compound & symmetry & system & functional & result \\
\hline
LaYO$_3$ (lanthanum yttrium oxide) & No. 156 & - & DFT-PBEsol & mean electronic dielectric constant ε$_∞$ 4.663; orientationally averaged refractive index in the long-wavelength limit 2.159; Δn (n$_e$ − n$_o$) -0.046 \\
Al$_5$P$_4$As & No. 82 & biaxial ε$_∥$ = -3%, (001) plane & DFT-PBE & mean electronic dielectric constant ε$_∞$ 8.398; orientationally averaged refractive index in the long-wavelength limit 2.898 \\